Computed values

Li<sub>5</sub>ReN<sub>4</sub> (space group No. 59) / r2SCAN / formation energy -0.79 eV per atom
CoZr<sub>6</sub>Cl<sub>15</sub> (space group No. 229) / r2SCAN+rVV10 / formation energy -2.05 eV per atom